First-principles data

BeCdZn2Se4 (space group #160) was studied in r2SCAN+D3(BJ)-ATM+SOC, where its hole effective mass (harmonic mean over directions) equals 0.375 m0.
Within HISS, CdHg3TeSe3 (space group Cm) is found to have a hole effective mass (harmonic mean over directions) of 0.112 m0 and an alloy formation enthalpy from the I-42m parent compounds CdHg3Se4 and CdHg3Te4 of 7.910 meV per atom.
Within r2SCAN+rVV10, ordered ZrS0.5Se1.5 (space group #2) is found to have a hole effective mass (harmonic mean over directions) of 0.310 m0.
Within PBEsol, AuPbAsO4 (space group #2) (remark: doubtful: two programs disagree under PBEsol) is found to have a hole effective mass (harmonic mean over directions) of 1.851 m0.
Within rMS-RPBEl, Sr2ZrTiO6 (space group C2/m) (remark: doubtful) is found to have a hole effective mass (harmonic mean over directions) of 1.843 m0.
Within LDA, rock-salt NaBr (space group Fm-3m) (-1% uniaxial strain along [110]) is found to have a hole effective mass (harmonic mean over directions) of 0.887 m0, a strain-induced change in total energy of 0.258 meV per atom and a uniaxial stress σ (positive in tension) of -0.336 GPa.
Within PBEsol, BaPbSSe (space group #160) is found to have a hole effective mass (harmonic mean over directions) of 0.368 m0, a G_VRH of 24.93 GPa, a Hill-averaged Young's modulus of 63.97 GPa, a stiffness matrix element C11 of 79.60 GPa and a stiffness matrix element C12 of 27.15 GPa.
ordered Sc0.5In0.5N (space group #99) was studied in SCAN, where its hole effective mass (harmonic mean over directions) equals 0.687 m0.
Within MS1, K2NaNbSe4 (space group #121) is found to have a hole effective mass (harmonic mean over directions) of 0.984 m0.
Within PBEsol, Lu2Zr2O7 (space group C2/m) is found to have a hole effective mass (harmonic mean over directions) of 1.866 m0.
Within r2SCAN+D3(BJ), ZnHfO3 (space group #148) (remark: doubtful) is found to have a hole effective mass (harmonic mean over directions) of 1.583 m0.
Within r²SCAN, B7NP6 (space group R3) is found to have a hole effective mass (harmonic mean over directions) of 0.361 m0.
KLiCdO2 (space group C2/m) was studied in vdW-DF-C09 (remark: doubtful), where its hole effective mass (harmonic mean over directions) equals 2.387 m0.
Cs4ZnSb2 (space group #166) was studied in AK13, where its hole effective mass (harmonic mean over directions) equals 2.305 m0.
Within HSE06, RaS2 (space group #15) (remark: doubtful) is found to have a hole effective mass (harmonic mean over directions) of 1.616 m0.
Within r²SCAN, K3RbPd2O4 (space group Cm) (remark: doubtful) is found to have a hole effective mass (harmonic mean over directions) of 2.031 m0.
Within r2SCAN+D3(BJ)-ATM, SrGeN2O8 (space group C2/m) (remark: doubtful) is found to have a hole effective mass (harmonic mean over directions) of 1.634 m0.
ordered MgSn0.5Ge0.5N2 (space group #82) was studied in PBEsol, where its hole effective mass (harmonic mean over directions) equals 0.610 m0, its G_VRH equals 68.74 GPa, its Hill-averaged Young's modulus equals 177.3 GPa, its stiffness matrix element C11 equals 199.0 GPa and its stiffness matrix element C12 equals 102.3 GPa.
Cs3AuCl2 (space group I4/mmm) was studied in r²SCAN, where its hole effective mass (harmonic mean over directions) equals 0.797 m0.
Within r2SCAN+D3(BJ), Ba3As2Bi (space group #189) is found to have a hole effective mass (harmonic mean over directions) of 0.679 m0.
ordered MgS0.5Se0.25Te0.25 (space group #8) was studied in PBEsol (remark: doubtful), where its hole effective mass (harmonic mean over directions) equals 0.638 m0.
ordered CuBS0.5Te1.5 (space group #5) was studied in r²SCAN, where its hole effective mass (harmonic mean over directions) equals 0.234 m0 and its ω_max(Γ) of the simulation cell equals 580.9 1/cm.
ordered In0.25Al0.75As0.25Sb0.75 (space group #38) was studied in PBEsol, where its hole effective mass (harmonic mean over directions) equals 0.121 m0, its G_VRH equals 28.06 GPa, its Hill-averaged Young's modulus equals 71.79 GPa, its ν_H equals 0.279 and its empirically predicted hardness H_V equals 4.237 GPa.
Within r²SCAN, ordered LiAlS0.5Se1.5 (space group #5) (remark: doubtful) is found to have a hole effective mass (harmonic mean over directions) of 0.665 m0.